Calculated properties

The reaction OH* + OctPO3H2 → C8H18O3P* + H2O (OctPO3H2 = octylphosphonic acid) on amorphous SiO2 with a methylated surface, used as a model of SiOCH, having 2.8 Si-CH3 and 1.4 OH per square nanometer (2.90 nm² slab cell, gas phase at 10 Pa) was studied in transition-state theory on rev-vdW-DF2//r2SCAN+rVV10 (remark: this method missed its lab check on sticking probabilities; one patch of a glass that a learned potential made; the slab may have a lower form), where its log10 of the net turnover frequency in s⁻¹ at 150 °C, neglecting competing reactions equals 0.8, its log10 of the net turnover frequency in s⁻¹ at 250 °C, neglecting competing reactions equals -0.3, its log10 of the net turnover frequency in s⁻¹ at 350 °C, neglecting competing reactions equals -1.1 and its log10 of the net turnover frequency in s⁻¹ at 450 °C, neglecting competing reactions equals -1.7.

Within transition-state theory on optB88-vdW//r2SCAN+rVV10, the reaction [C2H5O]* + Ru(tmm)(CO)3 → [C2H5O]Ru(tmm)(CO)2* + CO (Ru(tmm)(CO)3 = tricarbonyl(trimethylenemethane)ruthenium) at a full inhibitor layer of ethanol (bound by EtOH + OH* → C2H5O* + H2O; 4.1 per nm²), less one molecule per cell, on non-crystalline TiO2 with 4.1 surface OH groups per square nanometer (1.46 nm² slab cell, gas phase at 10 Pa) (remark: not checked against measurements; an unconfirmed saddle; one patch of a glass that a learned potential made; with estimated vibrations) is found to have a log10 of the net turnover frequency in s⁻¹ at 150 °C, neglecting competing reactions of -10.7, a log10 of the net turnover frequency in s⁻¹ at 250 °C, neglecting competing reactions of -8.9 and a log10 of the net turnover frequency in s⁻¹ at 350 °C, neglecting competing reactions of -7.6.

Within r2SCAN-D4//ωB97X-D3(BJ), the gas-phase dissociative ionization e⁻ + BaF → Ba + F⁺ + 2 e⁻ (remark: not checked against measurements) is found to have a thermochemical onset at 0 K of 23.88 eV.

Within HSE06, O-site S in baddeleyite-type hafnium oxide (O site with 3 Hf ligands, mean bond length 2.08 Å, net spin moment 1 μB when the charge is +5 and 0 μB when it is +4) (remark: it has rearranged away from the named sites; one charge is never the lowest (negative U); the same atoms are lower as another defect; an unsure charge correction; such energies were too low in their lab check) is found to have a vertical emission energy for radiative electron capture at charge state +5 of 4.04 eV.

Within scalar-relativistic r2SCAN, a two-atom system of uncharged K and Pd in free space (lowest state identified, negative values mean the palladium end is negative) is found to have a μ(R = 2 Å) of -5.83 D and a μ(R = 2.2 Å) of -5.98 D.

A surface Ir atom (bonded to 9 Ir, and to O of the adsorbate; 1.2 Å below the adsorbate-free surface's top heavy atom; one of 2 alike) beside intact adsorbed CF3COOH on (111) surface of iridium with 25% of its fcc hollows occupied by oxygen in a 2×2 superstructure (θ = 0.98 nm⁻²) was studied in r2SCAN+rVV10 (remark: at best metastable, as a reacted form is lower; a bond of the surface opens), where its minimum Ir–Ir bond length equals 2.67 Å, its largest bond length d(Ir–Ir) equals 2.76 Å and its Ir–O bond length to the adsorbate equals 2.02 Å.

Within a collision-limit estimate on ωB97M(2)//PBE0-D3(BJ), the gas-phase reaction SiBr4 → SiBr3 + Br (remark: not checked against measurements) is found to have a log10 of an upper bound on the high-pressure rate constant in s⁻¹ at 200 °C of -23.0, a log10 of an upper bound on the high-pressure rate constant in s⁻¹ at 300 °C of -15.9 and a log10 of an upper bound on the high-pressure rate constant in s⁻¹ at 400 °C of -10.9.

Within HSE06 (relaxed in HSE06), a hole-induced peroxide defect (self-trapped holes, net charge +2) in underdense amorphous InGaZnO4 (5.24 g/cm³) (on atoms within a few Å of an O site at the top of the valence band, originally bonded to Ga at 1.88 Å, Zn at 1.94 Å, In at 2.01 Å, Fermi level at the conduction band minimum, against the perfect film) (remark: a learned potential made the glass; not checked against measurements, and a related check on crystals missed; one site in one model) is found to have a defect formation energy, q = +2 of 3.76 eV.

Within r2SCAN-D4/SMD//B3LYP-D4 with 12 explicit outer waters, the aqueous equilibrium [PtCl3(H2O)]⁻ + Cl⁻ ⇌ [PtCl4]²⁻ + H2O (remark: the same calculation in ωB97M-V/SMD missed its lab check; the method's mean absolute error on like measurements is 1.9 log units) is found to have a log stability constant (log₁₀ K) at 25 °C of -1.5.

Within r²SCAN, F on O's site in amorphous In-Zn oxide (In:Zn = 1:3) (at an O site originally bonded to In at 2.08 Å, In at 2.11 Å, Zn at 2.15 Å, In at 2.35 Å, Fermi level at the conduction band minimum, against ½F2 and ½O2) (remark: a learned potential made the glass; not checked against measurements; one site in one model) is found to have a defect formation energy, q = +1 of -1.67 eV.

Within ωB97M-V/SMD//B3LYP-D4 with no outer waters, the aqueous conversion of [Y(C2H5O7P2)(OH)(H2O)6]⁻ (dodecahedral, singlet, ligand bound by 1 phosphoryl O, protonated at alcohol O and phosphoryl O) to [Y(C2H5O7P2)(OH)(H2O)5]⁻ (square antiprismatic, singlet, ligand bound by 2 phosphoryl O, protonated at alcohol O and phosphoryl O) (balanced by liquid water; ligand, in any protonation state: 1-hydroxyethane-1,1-diphosphonate) (remark: not checked against measurements) is found to have a standard ΔG at 25 °C of -13.0 kJ mol⁻¹.

Within HSE06 (relaxed in HSE06), the N dopant at the O site of amorphous In-Ga-O with cation ratio In:Ga = 3:1 (at an O site with original In–O bond lengths of 2.15, 2.16, 2.17 and 2.21 Å) (remark: a learned potential made the glass; not checked against measurements, and a related check on crystals missed; one site in one model) is found to have an E_CBM - E(0/1-) of 1.25 eV and an E(0/1-) - E_VBM of 0.99 eV.

Within r2SCAN+rVV10, polar Pca2₁ ZrO2 containing Al on 6.25% of cation sites together with compensating O-site vacancies on 1.56% of O sites ((001) film, -3% biaxial strain, Zr30Al2O63 SQS cell, homogeneous polarization switching via Pbcm with O crossing the cation planes) is found to have a transition-state volume per cation of 32.13 Å^3 and a calculated band gap Eg (at the transition state) of 3.82 eV.

H2 adsorbed on amorphous WO3 with 4.1 OH per nm² (a model of tungsten's native oxide), carrying the product of Mo(CO)6 → Mo(CO)5* + CO (1.46 nm² cell) was studied in transition-state theory on r2SCAN+rVV10 (remark: not checked against measurements; one patch of a glass that a learned potential made; the precursor's own reaction is doubtful), where its activation energy of non-dissociative desorption at 250 °C (Arrhenius) equals 0.01 eV, its log10 of the frequency factor for molecular desorption in s⁻¹ at 250 °C equals 12.8, its log10[k_des,mol (s⁻¹)] at 150 °C equals 12.7, its log10[k_des,mol (s⁻¹)] at 250 °C equals 12.7, its log10[k_des,mol (s⁻¹)] at 350 °C equals 12.7 and its log10[k_des,mol (s⁻¹)] at 450 °C equals 12.7.

the transition state of the gas-phase ligand exchange Ru(C2H5)Cp(CO)2 + AlH(CH3)2 → RuHCp(CO)2 + Al(C2H5)(CH3)2 (S = 0 pathway) was studied in ωB97X-D3(BJ), where its magnitude of the imaginary wavenumber equals 402 cm^-1, its additional inter-reactant Ru–Al bond distance equals 2.93 Å, its Mayer bond order of the extra ruthenium–aluminum bond connecting the two reactant fragments equals 0.20 and its Hirshfeld charge of the first reactant fragment equals 0.36 e.

Within PBEsol, the Σ11 (113)[1-10] symmetric tilt grain boundary in fluorite CoSi2 (remark: not checked against measurements; may include another fault beside the boundary; a lower structure may exist) is found to have a work of separation into two free surfaces of 3.49 J m-2.

the reaction Al(hfac)(CH3)2* → Al(hfac)(CH3)* + CH3* on Ru(0001) (hfac: hexafluoroacetylacetonate) was studied in RPBE//rev-vdW-DF2, where its transition-state energy referenced to the vapour-phase reactant equals 0.26 eV.

a two-atom system of uncharged C and S in free space (energies in the center-of-mass system, collision at zero impact parameter, lowest state found) was studied in scalar-relativistic r2SCAN (remark: not checked against measurements), where its closest-approach distance at 1000 eV equals 0.3021 Å.

Within B2GP-PLYP-D3(BJ)//ωB97X-D3(BJ), the gas-phase dissociative ionization e⁻ + SnCl2(OH) → SnCl(OH)⁺ + Cl + 2 e⁻ (remark: not checked against measurements) is found to have a thermochemical onset at 0 K of 11.47 eV.

La-doped rocksalt AlN with 8.33% of the cation sites substituted (σ = 0, single SQS configuration, Al44La4N48) was studied in r²SCAN (remark: the same calculation in r2SCAN+rVV10 missed its lab check), where its total energy difference with respect to the wurtzite phase equals 481.3 meV per formula unit.

The reaction O-H* + MoCp2H2 → O-MoH(C5H5)2* + H2 (MoCp2H2 = bis(cyclopentadienyl)dihydridomolybdenum) on β-Si3N4(0001) surface with OH and NH densities of 6.0 and 6.0 nm⁻², respectively (1.50 nm² periodic slab model) was studied in r2SCAN+rVV10 (remark: the slab has a lower form), where its atoms-in-molecules (AIM) charge of the reacting Mo atom at the transition state equals 1.47 e.

The reaction Ru(EtCp)2 → C14H17Ru* + H* (by C-H scission; Ru(EtCp)2 = bis(ethylcyclopentadienyl)ruthenium) at a full inhibitor layer of aniline (bound by aniline → C6H6N* + ½ H2; 2.0 per nm²) on clean Co(0001) surface (1.47 nm² periodic slab model) was studied in optB88-vdW//r2SCAN+rVV10 (remark: not checked against measurements; the inhibitors move aside, over an unknown barrier), where its ΔETS (vs. separated reactants) equals -0.02 eV, its transition-state energy relative to the adsorbed state equals 1.27 eV, its ΔE‡ shift of the TS level by the inhibitor (inhibited − uninhibited, best site on each) equals 0.43 eV and its reaction energy from the separated reactants to the adsorbed products equals -1.19 eV.

Ti at the Σ9 (114)[1-10] symmetric tilt grain boundary in fcc Cu (one solute atom per 1.08 nm²) was studied in r²SCAN (remark: only its sign was checked against measurements), where its ΔW_sep per solute atom (Rice-Wang), solute at the most stable site of either fracture surface, negative for embrittlement equals 0.25 eV and its W_sep(segregated) − W_sep(clean), solute at the lowest-energy site on either fracture surface equals 0.04 J m-2.

Within r²SCAN, a Ga atom (neighbours O at 1.83, 1.83, 1.84 and 1.89 Å; nearest metal Ga at 2.83 Å) in In-Ga-Zn oxide (amorphous, 1:2:1 metal atomic ratio) (pristine, quenched model 2) (remark: not checked against measurements; a learned potential made the glass) is found to have an initial-state contribution to the Ga 1s binding energy shift from the average over Ga atoms in the defect-free film of 0.05 eV.